Simulation summary

According to r2SCAN shifted to the HSE06 gap, K4BaV6O18 (R3c) has a zero-frequency electronic refractive index of 1.84, a high-frequency dielectric constant of 3.40, a 589 nm refractive index of 1.89, a Δn(λ → ∞) of 0.020, a birefringence at a wavelength of 589 nm of 0.024 and an Abbe number Vd of 23.
According to r2SCAN shifted to the HSE06 gap, Rb2NbO2F3 (Pnma) has a zero-frequency electronic refractive index of 1.67, a high-frequency dielectric constant of 2.78, a 589 nm refractive index of 1.69, a Δn(λ → ∞) of 0.092, a birefringence at a wavelength of 589 nm of 0.102 and an Abbe number Vd of 37.
At the r2SCAN shifted to the HSE06 gap level, Nd2O2(CO3) (Cmcm) shows a zero-frequency electronic refractive index of 1.86, a high-frequency dielectric constant of 3.45, a 589 nm refractive index of 1.88, a Δn(λ → ∞) of 0.087, a birefringence at a wavelength of 589 nm of 0.092 and an Abbe number Vd of 48.
At the r2SCAN+U shifted to the HSE06 gap level, CdGaCrO4 (Imma) shows a zero-frequency electronic refractive index of 2.02, a high-frequency dielectric constant of 4.07, a 589 nm refractive index of 2.07, a Δn(λ → ∞) of 0.042, a birefringence at a wavelength of 589 nm of 0.047 and an Abbe number Vd of 29.
According to r2SCAN shifted to the HSE06 gap, chalcopyrite CuAlS2 (I-42d) has a zero-frequency electronic refractive index of 2.37, a high-frequency dielectric constant of 5.60, a 589 nm refractive index of 2.47, a Δn(λ → ∞) of 0.018, a birefringence at a wavelength of 589 nm of 0.019 and an Abbe number Vd of 17. Experimentally, it has a refractive index of 2.4 (chalcopyrite).
At the r2SCAN+rVV10 shifted to the HSE06 gap level, C8H20Br4N2Pb (P2_1/c) shows a zero-frequency electronic refractive index of 1.81, a high-frequency dielectric constant of 3.29, a 589 nm refractive index of 1.87, a Δn(λ → ∞) of 0.035, a birefringence at a wavelength of 589 nm of 0.052 and an Abbe number Vd of 17.
At the r2SCAN shifted to the HSE06 gap level, NaZrVO5 (C2/c) shows a zero-frequency electronic refractive index of 1.97, a high-frequency dielectric constant of 3.88, a 589 nm refractive index of 2.02, a Δn(λ → ∞) of 0.098, a birefringence at a wavelength of 589 nm of 0.107 and an Abbe number Vd of 24.
According to r2SCAN+U shifted to the HSE06 gap, Ba2NbVO6 (I4/mmm) has a zero-frequency electronic refractive index of 2.25, a high-frequency dielectric constant of 5.08, a 589 nm refractive index of 2.35, a Δn(λ → ∞) of 0.015, a birefringence at a wavelength of 589 nm of 0.010 and a threshold energy for direct absorption of 1 per micrometer of 3.64 eV.
According to r2SCAN+rVV10 shifted to the HSE06 gap, NaTl2PaSe4 (P2/m) has a zero-frequency electronic refractive index of 2.69, a high-frequency dielectric constant of 7.26, a 589 nm refractive index of 3.01, a Δn(λ → ∞) of 0.349, a birefringence at a wavelength of 589 nm of 0.513 and a threshold energy for direct absorption of 1 per micrometer of 2.33 eV.
At the r2SCAN+U shifted to the HSE06 gap level, LiCrV(PO4)2(OH)2 (P1) shows a zero-frequency electronic refractive index of 1.87, a high-frequency dielectric constant of 3.50, a 589 nm refractive index of 1.95, a Δn(λ → ∞) of 0.116, a birefringence at a wavelength of 589 nm of 0.170 and a threshold energy for direct absorption of 1 per micrometer of 2.60 eV.
At the r2SCAN shifted to the HSE06 gap level, Ruddlesden-Popper Ba2ZrO4 (I4/mmm) shows a zero-frequency electronic refractive index of 1.98, a high-frequency dielectric constant of 3.91, a 589 nm refractive index of 2.02, a Δn(λ → ∞) of 0.047, a birefringence at a wavelength of 589 nm of 0.051 and an Abbe number Vd of 36.
At the r2SCAN shifted to the HSE06 gap level, wurtz-kesterite Li2ZnSnSe4 shows a zero-frequency electronic refractive index of 2.34, a high-frequency dielectric constant of 5.48, a 589 nm refractive index of 2.52, a Δn(λ → ∞) of 0.024, a birefringence at a wavelength of 589 nm of 0.046 and a threshold energy for direct absorption of 1 per micrometer of 2.63 eV.
According to r2SCAN+U shifted to the HSE06 gap, KMnPO4·H2O (Pmn21) has a zero-frequency electronic refractive index of 1.61, a high-frequency dielectric constant of 2.58, a 589 nm refractive index of 1.62, a Δn(λ → ∞) of 0.013, a birefringence at a wavelength of 589 nm of 0.013 and an Abbe number Vd of 67.
According to r2SCAN+rVV10 shifted to the HSE06 gap, Sr4BiAsI2 (P2/m) has a zero-frequency electronic refractive index of 2.46, a high-frequency dielectric constant of 6.03, a 589 nm refractive index of 2.93, a Δn(λ → ∞) of 0.038, a birefringence at a wavelength of 589 nm of 0.245 and a threshold energy for direct absorption of 1 per micrometer of 1.83 eV.
At the r2SCAN+U shifted to the HSE06 gap level, ZnCoO(PO4) (P-1) shows a zero-frequency electronic refractive index of 2.04, a high-frequency dielectric constant of 4.16, a 589 nm refractive index of 2.21, a Δn(λ → ∞) of 0.415, a birefringence at a wavelength of 589 nm of 0.662 and a threshold energy for direct absorption of 1 per micrometer of 2.75 eV.
According to r2SCAN shifted to the HSE06 gap, KEu(SeO4)2 (P-1) has a zero-frequency electronic refractive index of 1.72, a high-frequency dielectric constant of 2.98, a 589 nm refractive index of 1.77, a Δn(λ → ∞) of 0.050, a birefringence at a wavelength of 589 nm of 0.064 and an Abbe number Vd of 17.
At the r2SCAN+rVV10 shifted to the HSE06 gap level, PbGeS3 (P2_1/c) shows a zero-frequency electronic refractive index of 2.61, a high-frequency dielectric constant of 6.82, a 589 nm refractive index of 2.80, a Δn(λ → ∞) of 0.048, a birefringence at a wavelength of 589 nm of 0.073 and an Abbe number Vd of 11.
According to r2SCAN+rVV10 shifted to the HSE06 gap, CuBr2 (C2/m) has a zero-frequency electronic refractive index of 2.41, a high-frequency dielectric constant of 5.79, a 589 nm refractive index of 3.64, a Δn(λ → ∞) of 0.974, a birefringence at a wavelength of 589 nm of 2.696 and a threshold energy for direct absorption of 1 per micrometer of 2.10 eV.
At the r2SCAN shifted to the HSE06 gap level, tungstia (WO3) (Pm) shows a zero-frequency electronic refractive index of 2.15, a high-frequency dielectric constant of 4.64, a 589 nm refractive index of 2.25, a Δn(λ → ∞) of 0.111, a birefringence at a wavelength of 589 nm of 0.139 and an Abbe number Vd of 16. When WO3 (P21/c) is measured, the refractive index is 2.3, the electronic permittivity is 5 (300 K) and the size of the birefringence is 0.42 (single crystal, 298 K, maximum birefringence, modified Chaulnes method).
At the r2SCAN shifted to the HSE06 gap level, KBa3IrO6 (R-3c) shows a zero-frequency electronic refractive index of 2.26, a high-frequency dielectric constant of 5.10, a 589 nm refractive index of 1.76, a Δn(λ → ∞) of 0.188, a birefringence at a wavelength of 589 nm of 0.354 and a threshold energy for direct absorption of 1 per micrometer of 1.60 eV.
According to r2SCAN+rVV10 shifted to the HSE06 gap, SrSn3Br8 (R-3m) has a zero-frequency electronic refractive index of 2.16, a high-frequency dielectric constant of 4.68, a 589 nm refractive index of 2.28, a Δn(λ → ∞) of 0.090, a birefringence at a wavelength of 589 nm of 0.096 and an Abbe number Vd of 13.
At the r2SCAN shifted to the HSE06 gap level, AgGaGe2O6 (C2/c) shows a zero-frequency electronic refractive index of 1.76, a high-frequency dielectric constant of 3.11, a 589 nm refractive index of 1.79, a Δn(λ → ∞) of 0.038, a birefringence at a wavelength of 589 nm of 0.038 and an Abbe number Vd of 34.
At the r2SCAN+U shifted to the HSE06 gap level, Ni2O(SO4) (C2/m) shows a zero-frequency electronic refractive index of 1.73, a high-frequency dielectric constant of 3.00, a 589 nm refractive index of 1.76, a Δn(λ → ∞) of 0.021, a birefringence at a wavelength of 589 nm of 0.020 and an Abbe number Vd of 44.
According to r2SCAN+rVV10 shifted to the HSE06 gap, TlCaYCl6 (P-31c) has a zero-frequency electronic refractive index of 1.75, a high-frequency dielectric constant of 3.05, a 589 nm refractive index of 1.78, a Δn(λ → ∞) of 0.011, a birefringence at a wavelength of 589 nm of 0.011 and an Abbe number Vd of 33.
According to r2SCAN+rVV10 shifted to the HSE06 gap, K2Er2NpSe6 (C2/m) has a zero-frequency electronic refractive index of 2.25, a high-frequency dielectric constant of 5.07, a 589 nm refractive index of 2.40, a Δn(λ → ∞) of 0.200, a birefringence at a wavelength of 589 nm of 0.280 and a threshold energy for direct absorption of 1 per micrometer of 2.73 eV.
According to r2SCAN+U shifted to the HSE06 gap, ZnMnRuO6 (P4_2nm) has a zero-frequency electronic refractive index of 3.60, a high-frequency dielectric constant of 12.9, a 589 nm refractive index of 3.90, a Δn(λ → ∞) of 0.086, a birefringence at a wavelength of 589 nm of 0.463 and a threshold energy for direct absorption of 1 per micrometer of 1.23 eV.
According to r2SCAN+rVV10 shifted to the HSE06 gap, Rb2NaSbCl6 (Fm-3m) has a zero-frequency electronic refractive index of 1.82, a high-frequency dielectric constant of 3.31, a 589 nm refractive index of 1.88, an Abbe number Vd of 19, a threshold energy for direct absorption of 1 per micrometer of 4.09 eV and a theoretical optical absorption onset relative to Eg of 0.20 eV.
At the r2SCAN shifted to the HSE06 gap level, SrGeN2 (C2/c) shows a zero-frequency electronic refractive index of 2.21, a high-frequency dielectric constant of 4.89, a 589 nm refractive index of 2.28, a Δn(λ → ∞) of 0.028, a birefringence at a wavelength of 589 nm of 0.029 and an Abbe number Vd of 26.
According to r2SCAN shifted to the HSE06 gap, Rb4La3PuO8 (R-3m) has a zero-frequency electronic refractive index of 1.88, a high-frequency dielectric constant of 3.55, a 589 nm refractive index of 1.95, a Δn(λ → ∞) of 0.108, a birefringence at a wavelength of 589 nm of 0.135 and a threshold energy for direct absorption of 1 per micrometer of 2.50 eV.
According to r2SCAN+rVV10 shifted to the HSE06 gap, Fr2PtSe2 (Immm) has a zero-frequency electronic refractive index of 2.45, a high-frequency dielectric constant of 6.01, a 589 nm refractive index of 2.68, a Δn(λ → ∞) of 0.561, a birefringence at a wavelength of 589 nm of 0.800 and a threshold energy for direct absorption of 1 per micrometer of 2.51 eV.
At the r2SCAN+U shifted to the HSE06 gap level, V6O11F (P1) shows a zero-frequency electronic refractive index of 2.70, a high-frequency dielectric constant of 7.32, a 589 nm refractive index of 3.00, a Δn(λ → ∞) of 0.207, a birefringence at a wavelength of 589 nm of 0.545 and a threshold energy for direct absorption of 1 per micrometer of 1.73 eV.
According to r2SCAN shifted to the HSE06 gap, Rb2Pt(CO3)2 (C2/m) has a zero-frequency electronic refractive index of 1.69, a high-frequency dielectric constant of 2.85, a 589 nm refractive index of 1.71, a Δn(λ → ∞) of 0.169, a birefringence at a wavelength of 589 nm of 0.184 and an Abbe number Vd of 42.